{"compound": "monoclinic Pd2Cu2Sn", "space_group": "C2/m", "system": "+3% (001) biaxial strain, out-of-plane dimension fixed", "method": "PBEsol", "reflectance R at λ = 589 nm [%]": 55.23, "refractive index at a wavelength of 589 nm": 1.829, "extinction coefficient k at 589 nm": 2.888, "refractive index at a wavelength of 193 nm": 1.449, "extinction coefficient k at 193 nm": 1.860}
{"compound": "trigonal Be3Zn3S4Te2", "space_group": "P3m1", "system": "-0.75% (0001) biaxial strain", "method": "PBEsol", "cell volume per atom [Å³ per atom]": 19}
{"compound": "Sn4SSe3", "space_group": "C2/m", "system": "-2.4% uniaxial strain along [001]", "method": "r2SCAN", "cell length a [Å]": 14.09, "b-axis lattice constant [Å]": 4.244, "lattice parameter c [Å]": 7.129, "mass density [g/cm3]": 5.864, "average nearest-neighbor distance ⟨dNN⟩ [Å]": 2.942, "minimum first-shell distance around Sn [Å]": 2.925}
{"compound": "Na2MnS2", "space_group": "Ibam", "method": "optB88-vdW", "remark": "not the ground state", "net magnetic moment μ [μB/atom]": 1.0}
{"compound": "CH4N2Se", "space_group": "P-421m", "system": "+3% biaxial strain in the (001) plane", "method": "rVV10", "cell volume per atom [Å³ per atom]": 15}
{"compound": "Ga2AlBP3Sb", "space_group": "P3m1", "system": "+0.75% biaxial strain in the (0001) plane", "method": "PBEsol", "cell volume per atom [Å³ per atom]": 20}
{"compound": "rhombohedral CaZrN2", "space_group": "R-3m", "system": "P2/m chemical order, 50% hetero-pairs", "method": "DD-r²SCANH", "theoretical energy gap [eV]": 1.5}
{"compound": "monoclinic Zn2SSe", "space_group": "Cm", "system": "uniaxially strained by -1% along [100]", "method": "r2SCAN", "distance from S to its farthest first-shell neighbor [Å]": 2.360, "mean transverse normal strain [%]": 0.297}
{"compound": "rhombohedral Hf3Si2O10", "space_group": "R-3m", "method": "PET-OMat-S (machine-learned potential)", "lowest zone-center optical phonon frequency (negative if imaginary) [cm^-1]": -301.1}
{"compound": "CuMnCl3I", "space_group": "P1", "method": "PBEsol+DMFT", "max. long-lived d moment (PM state) [μB]": 4.081, "largest equal-time local magnetic moment of any d shell [μB]": 4.164}
{"compound": "tetragonal CoPtCu3Al3", "space_group": "P4mm", "system": "at the lattice parameters of CoPtNi3Al3", "method": "r2SCAN", "net magnetic moment μ [μB/atom]": 0.1}
{"compound": "monoclinic Cd2Ge3O8", "space_group": "C2/m", "method": "r2SCAN", "mass density [g/cm3]": 6.365, "average nearest-neighbor distance ⟨dNN⟩ [Å]": 1.935, "cell length a [Å]": 10.90, "b-axis lattice constant [Å]": 5.856, "lattice parameter c [Å]": 4.948, "cell angle beta (conventional cell) [deg]": 109.4}
{"compound": "tetragonal Na2TlPSe4", "space_group": "I-42m", "method": "r2SCAN", "conduction-band effective mass [m_0]": 2.36}
{"compound": "orthorhombic Y2Ni2Zn", "space_group": "Immm", "system": "+0.75% shear, axes [100] and [010]", "method": "HSE06", "density of states within about 0.2 eV of the Fermi energy [states/eV per atom]": 0.492, "strain-induced change in total energy [meV/atom]": 0.163, "shear stress σs [GPa]": 0.376}
{"compound": "orthorhombic lanthanum tantalate", "space_group": "Cmc21", "method": "MS-PBEl", "remark": "doubtful: it includes the strain energy of another functional's geometry", "heat of formation [eV per atom]": -3.2}
{"compound": "monoclinic Mg6O5Se", "space_group": "C2/m", "method": "PBEsol", "orientationally averaged electronic relative permittivity εr,∞": 3.895, "n∞ (orientational average)": 1.974}